First-principles data

transition-state theory on optB88-vdW//r²SCAN+rVV10 gives (dimethylamino)trimethylsilane adsorbed on W(110), with half a layer of O in threefold hollows (2×1) (1.13 nm² cell, gas at 10 Pa) (remark: not checked against measurements) a log₁₀ of the equilibrium fractional surface coverage of the undissociated molecule at 250 °C, reactions excluded of -5.9.
RPBE//rev-vdW-DF2 gives the reaction Ni(acac)* → Ni* + acac* on Al/Ni-terminated NiAl(110) precovered with 12.8 Al per nm² (0.94 nm² cell, acac: acetylacetonate) (remark: this method puts whole depositions too far uphill; an adsorbed state may be short-lived; the surface itself rearranges) a reaction energy with each species adsorbed separately of -0.77 eV.
rev-vdW-DF2 predicts that Ga substituting for one Si atom at a depth of 4.4 Å in Si-terminated tetragonal MoSi₂(112) has a Ga z-coordinate relative to the top atoms of the clean slab (positive towards vacuum) of -4.33 Å, a Ga offset from the lattice site of 0.04 Å, a Ga–Si NN distance of 2.62 Å, a Ga–Mo NN distance of 2.64 Å, a QTAIM charge of Ga of 0.11 e and a maximal displacement magnitude among host atoms of 0.06 Å.
CCSD(T)//ωB97X-D3(BJ) predicts that the gas-phase ion-pair formation e⁻ + SiMe2(OH)2 → SiMe2(OH)⁺ + OH⁻ + e⁻ (remark: not checked against measurements) has a minimum energy thermochemically required for the reaction at 0 K of 10.20 eV.
PBEsol at r²SCAN's lattice predicts that the carbon-nitrogen pair (C_Si–N_O) in α-quartz silicon dioxide (P3₂21) (charge state -1, C1 symmetry) (remark: the structure may be metastable in r2SCAN) has a C-N bond distance at the defect site of 1.328 Å.
PBEsol gives germanium-doped ZrO₂, antipolar orthorhombic phase (Pbca), dopant concentration 6.25% of cation sites (in-plane cell vectors of the polar phase's (001) plane scaled by 0% biaxial strain, own orientation of lowest energy, one special quasi-random Zr₃₀Ge₂O₆₄ cell) (remark: not checked against measurements) a short lattice constant of the pseudocubic cell of 4.999 Å, an intermediate pseudo-cubic cell parameter of 5.033 Å and a longest pseudocubic lattice constant of 5.279 Å.
LDA on r²SCAN+rVV10 geometries predicts that a free-standing (110) film of 5 cation layers cut from polar orthorhombic (Pmn21) HfO2 (indexed on a 3.4 × 5.1 × 3.8 Å cell, with 2 × (O replaced by 2 F) on each face per 47 Å² cell) (remark: not checked against measurements) has a surface energy γ (mean of both faces, relative to the crystal and free HF and H2O at 0 K) of -0.09 J m-2, a relative energy ΔE with the bulk m-phase (P21/c) and isolated HF and H₂O at 0 K as reference states of 75.4 meV per cation, a bulk energy of the parent phase with respect to monoclinic P21/c bulk of 101.0 meV per cation, an oxygen-to-fluorine substitution energy of the bare film per O replaced by 2 F (reactant HF, byproduct H₂O, negative if favorable) of -2.426 eV and a size of the vacuum-level shift from one face to the other of 0.00 eV.
ωB97X-D3(BJ) predicts that gaseous SnH3(CF3)⁺ (doublet, cation of: trihydrido(trifluoromethyl)tin) has an E_ZPE of 0.923 eV, a lowest harmonic vibrational frequency of 108 cm^-1 and a largest harmonic wavenumber of 2085 cm^-1.
ωB97X-D3(BJ) predicts that gaseous W(CO)5(N2)⁻ (doublet, in loosely held pieces, anion of: pentacarbonyl(dinitrogen)tungsten) has a Hirshfeld charge on W of -0.06 e and a Hirshfeld spin on W of 0.36.
RPBE predicts that one ruthenium adatom on a 1×1 commensurate copper overlayer two atomic layers thick on Co(0001) (remark: the added element's arrangement is assumed) has a minimum adatom–Cu distance at the TS of the lowest-barrier hop of 2.42 Å, a height h at the TS of the most favorable hop, above the top atom of the clean surface of 1.89 Å, a Bader charge at the transition state for the most favourable hop of 0.02 e and a magnitude of the Hirshfeld atomic spin population N↑ − N↓ of the adatom at the easiest hop's saddle point of 2.17 μB.
r²SCAN predicts that hydrogen in an interstitial position (Hᵢ) in 2H-tungsten disulphide (2H polytype, at the measured lattice, charge +1, D3h symmetry, local vibrational mode: the 2nd highest of 3) has a mode kinetic energy fraction on the defect H of 0.95 and a vibration angle of the defect's H atom with respect to the c-axis of 0 deg.
harmonic transition-state theory on r²SCAN+rVV10//rev-vdW-DF2 gives the surface reaction AlH(CH₃)₂Br* + TiBr₃* → Al(CH₃)₂Br* + TiHBr₃* on the Al-terminated γ-TiAl(110) surface (remark: the same calculation in rev-vdW-DF2 missed its lab check on barriers; close to its periodic image, so may depend on the cell's size; the barrier may be far too high, as the path may not begin at the reactant's lowest pose; only an estimate, as no saddle converged; the slab's lower magnetic state isn't used) a log10 of the reverse rate coefficient in s⁻¹ per surface site at 300 °C, for unit coverages of the reacting species of 4.7.
HSE06 on r²SCAN geometries predicts that a Zn atom (bonded to 4 O; 3.54 Å from the defect) at an O vacancy (charge +2; the missing O was bonded to 4 Zn; nearest metals Zn at 2.1 Å, Zn at 2.3 Å, Zn at 2.3 Å, Zn at 2.4 Å and Zn at 2.9 Å) in non-crystalline Ga-Zn oxide of metal composition Ga:Zn = 1:5 (remark: such values missed their lab check; a learned potential made the glass; the sign means little, as η is near 1) has a QCC C_Q for Zn-67 of -27.6 MHz.
LAK with a full core hole on r²SCAN geometries gives a hydroxyl's O at interstitial H (charge +1) in amorphous indium gallium zinc oxide with an atomic ratio of In:Ga:Zn = 2:1:1 (remark: such values missed their lab check; a learned potential made the glass; some sites aren't minima in HSE06; some sites include a lasting rearrangement of the glass) a mean O K-edge absorption onset over 16 sites (cross-section threshold 0.25 Mb, 1 eV broadening, calibrated to the measured ZnO peak) of 533.49 eV, a 16-site minimum of the O K-shell photoabsorption threshold Eth (0.25 Mb crossing, 1 eV smearing, calibrated to the experimental ZnO peak position) of 532.90 eV, a max E_onset of the O K edge (16 sites, σ_abs = 0.25 Mb, broadening 1 eV, aligned to exp. ZnO peak) of 534.36 eV, a 1σ width of the distribution of O K-edge absorption onset energies over 16 sites of 0.42 eV, a centroid of the O K-edge X-ray absorption spectrum between 528 and 548 eV, broadened by 1 eV, aligned to the experimental peak of ZnO and averaged over 16 sites of 539.36 eV and a center of gravity of the O K-edge absorption spectrum between 528 and 548 eV (broadened by 1 eV, calibrated against the measured peak of ZnO, lowest of 16 sites) of 538.94 eV.
detailed balance with unit sticking on rev-vdW-DF2 predicts that SiH₃N(CH₃)₂ on CsCl-type RuSi(110) terminated by both Ru and Si (remark: this method missed its lab check on binding energies) has a log₁₀ of the desorption rate coefficient in s⁻¹ at 200 °C of -3.1, a log₁₀ of the desorption rate coefficient in s⁻¹ at 300 °C of 0.7 and a log₁₀ of the desorption rate coefficient in s⁻¹ at 400 °C of 3.4.
LAK + a wind-force scattering model predicts that the jump of one host Pt atom into a neighboring Pt vacancy in platinum dialuminide (Fm-3m) (jump vector (0, 0.5, 0.5) in fractional coordinates, jump length 4.18 Å) (remark: the same calculation in r2SCAN missed its lab check; its sign is often wrong in transition metals; the jump passes through an intermediate minimum) has an electron-wind coefficient K = Z*_wind ρ for current along the jump (negative for a push along the electron flow) of -338 μΩ cm.